{"formula": "cubic BaF2(110) on a cubic LiI(100) substrate", "xc": "r²SCAN+rVV10 with HSE06 band edges", "valence band offset ΔEv (positive if lower in LiI) [eV]": -5.01, "conduction band offset ΔEc (positive if lower in LiI) [eV]": -1.14}
{"formula": "Fm-3m CaF2(111) on P63/mmc BN(0001)", "xc": "r²SCAN+rVV10 with HSE06 band edges", "valence band offset ΔEv (positive if lower in BN) [eV]": -2.80, "conduction band offset ΔEc (positive if lower in BN) [eV]": 1.18}
{"formula": "cubic CaF2(110)/orthorhombic Sb2Se3(101) stack", "xc": "r²SCAN+rVV10", "ideal work of separation [J m-2]": 0.221, "shortest interatomic distance across the interface [Å]": 2.66, "dipole-induced potential shift at the interface [eV]": -0.836}
{"formula": "cubic SrTiO3(100) on a cubic GaP(100) substrate, coincidence cell 2", "xc": "r²SCAN+rVV10 with HSE06 band edges", "valence band offset ΔEv (positive if lower in GaP) [eV]": -2.06, "conduction band offset ΔEc (positive if lower in GaP) [eV]": -0.940}